Computed values

Calculations on Hf2CrPt9 in P4/mmm with r2SCAN + SOC yield a chromium orbital moment m_orb for S ∥ c of 0.072 μ_B and a m_orb(Cr) for M ∥ [110] of 0.091 μ_B.
With r2SCAN + SOC, we obtain for TiMnRuGa in F-43m a m_orb(Mn) for M ∥ [1 −1 1] of 0.023 μ_B, a m_orb(Ru) for M ∥ [1 −1 1] of 0.006 μ_B, a m_orb(Ti) for M ∥ [110] of -0.008 μ_B and a m_orb(Mn) for M ∥ [110] of 0.022 μ_B.
With r2SCAN + SOC, we obtain for ZrMnPd14 in P4/mmm a zirconium orbital moment m_orb for S ∥ c of 0.000 μ_B, a manganese orbital moment m_orb for S ∥ c of 0.014 μ_B, a m_orb(Zr) for M ∥ [110] of 0.002 μ_B and a m_orb(Mn) for M ∥ [110] of 0.016 μ_B.
Calculations on O3-NaVS2 in R-3m with r2SCAN + SOC yield a m_orb(V) for M ∥ [124] of -0.040 μ_B.
With r2SCAN + SOC, we obtain for FeCoAl2 in P4/mmm an iron orbital moment m_orb for S ∥ c of 0.043 μ_B, a cobalt orbital moment m_orb for S ∥ c of 0.026 μ_B, an orbital moment of Fe for a-axis magnetisation of 0.044 μ_B and an orbital moment of Co for a-axis magnetisation of 0.030 μ_B.
Calculations on MnN2Cl2 in C2/m with r2SCAN + SOC yield a m_L(Mn) with the spin axis along [0.91 0 1] of 0.005 μ_B and a m_L(Mn) with the spin axis along [1 0 −0.37] of 0.005 μ_B.
With r2SCAN + SOC, we obtain for Fe2AlB2 in Cmmm an orbital moment of Fe for a-axis magnetisation of 0.013 μ_B, an orbital moment of Al for a-axis magnetisation of -0.002 μ_B, a Fe orbital magnetic moment (spin quantization axis along b) of 0.009 μ_B and an Al orbital magnetic moment (spin quantization axis along b) of -0.001 μ_B.
With r2SCAN + SOC, we obtain for Ac3MnAlS7 in P63 a manganese orbital moment m_orb for S ∥ c of 0.008 μ_B and an orbital moment of Mn for a-axis magnetisation of 0.009 μ_B.